formula  space group  theory  mass density [g/cm3]  average nearest-neighbor distance ⟨dNN⟩ [Å]  cell length a [Å]  b [Å]  cell parameter along the c axis [Å]  ⟨dNN⟩ (Cr site, 12-fold coordination) [Å]
IrCr2  Cmcm  PBEsol  13.29  2.523  2.644  13.57  4.127  2.600